DFT results

The (100) surface plane of Pr-Pt-Al compound PrPtAl in Pnma (outermost layer Pr, subsurface Al) was studied in r²SCAN, where its surface energy per unit area equals 1.25 J/m².
Within r2SCAN+rVV10, the (100) surface plane of Zn3Sb2 (zinc antimonide) in C2/m (outermost layer Zn, subsurface Sb) is found to have a surface energy per unit area of 0.65 J/m².
Within r²SCAN, the (110) surface plane of B2 ScMg (outermost layer ScMg, subsurface ScMg) is found to have a surface energy per unit area of 1.18 J/m².
The (10-1) surface plane of La-Ni-Zn compound La4Ni2Zn3 in P2/m (outermost layer a half-occupied layer of Zn, subsurface La) was studied in r²SCAN, where its surface energy per unit area equals 0.87 J/m².
Within r²SCAN, the (14-50) surface of Bi6TeO12 in R-3 (ending in 2 Bi (out of Bi6TeO4) over 2 O, 2 O, Bi4TeO4 (out of Bi6TeO4) and 2 O) is found to have a surface energy per unit area of 0.31 J/m².
Within r2SCAN+rVV10, the (001) surface of La4Bi2O in I4/mmm (ending in La over Bi) is found to have a surface energy per unit area of 0.55 J/m².
The (21-34) surface plane of Ca3RuO6 (calcium ruthenium oxide) in R-3 (outermost layer Ca3O6, subsurface 2 Ru) was studied in r²SCAN, where its surface energy per unit area equals 0.89 J/m².
Within r²SCAN, the (103) surface plane of ThCr2Ge2 (thorium chromium germanide) in I4/mmm (outermost layer Cr, subsurface Ge) is found to have a surface energy per unit area of 1.31 J/m².
Within r2SCAN+rVV10, the (100) surface plane of PdNF in P-1 (outermost layer F, subsurface Pd) is found to have a surface energy per unit area of 0.60 J/m².
Within r²SCAN, the (001) surface plane of HoRuSi (holmium ruthenium silicide) in Pnma (outermost layer Ho, subsurface Si) is found to have a surface energy per unit area of 1.74 J/m².
The (10-11) surface plane of Ba2CdB6O12 in R-3 (outermost layer O, subsurface O) was studied in r²SCAN, where its surface energy per unit area equals 0.61 J/m².
Within r²SCAN, the (0001) surface of Ag6SbF12 in R-3 (ending in 3 F over 3 F and 3 Ag) is found to have a surface energy per unit area of 0.18 J/m².